Simulation summary

formula	symmetry	functional	remark	E_mix (ref. SiGeC₂ and SnGeC₂, both P-4m2) [meV per atom]
Sn₃SiGe₄C₈	Fmm2	LDA	doubtful: it includes the strain energy of another functional's geometry	4.648